DFT results

| crystal | system | method | remark | result |
|---|---|---|---|---|
| amorphous InGaZnO4 | random O atom, defect-free | LAK with a full core hole on r2SCAN geometries | such values missed their lab check; a learned potential made the glass | mean of 64 site-resolved O K-edge NEXAFS onsets (threshold of 0.25 Mb, spectra broadened by 1 eV and calibrated to the experimental peak of ZnO) 532.11 eV; O K-edge XANES onset energy (minimum across 64 sites, 0.25 Mb cross-section criterion, 1 eV broadening, energy scale aligned with the measured ZnO peak) 531.11 eV; oxygen K-edge X-ray absorption threshold, highest of 64 sites, taken where the cross section reaches 0.25 Mb with 1 eV broadening and calibration against the measured peak of ZnO 533.11 eV; 1σ dispersion in the onset position of the oxygen K absorption edge over 64 sites 0.46 eV; O K-edge absorption onset averaged over the 5 sites bonded to 2 Ga and 1 Zn (0.25 Mb threshold, 1 eV broadening, calibrated to the measured ZnO peak) 532.72 eV; site-averaged O K-edge XANES onset energy (6 sites with 2 In, 1 Ga, and 1 Zn nearest neighbors, 0.25 Mb cross-section criterion, 1 eV broadening, energy scale aligned with the measured ZnO peak) 532.00 eV |
| methylated amorphous SiO2 with 2.8 × 10¹⁴ Si-CH3/cm² and 1.4 × 10¹⁴ OH/cm² (SiOCH model) | reaction O-[C3H9Si]* + MoCl5 → O-MoCl4* + [C3H9Si]Cl at a full inhibitor layer of (dimethylamino)trimethylsilane (bound by SiMe3(NMe2) + H* → SiC3H9* + C2H7N; 0.7 per nm²), 1.45 nm² cell | rev-vdW-DF2//r2SCAN+rVV10 | not checked against measurements; one patch of a glass that a learned potential made; the slab may have a lower form | transition-state energy referenced to the reactants at infinite separation 1.38 eV; activation energy Ea referenced to the adsorbed state 1.86 eV; reaction energy from the separated reactants to the adsorbed products -0.49 eV; ΔEr for non-interacting reactants going to non-interacting products -0.06 eV |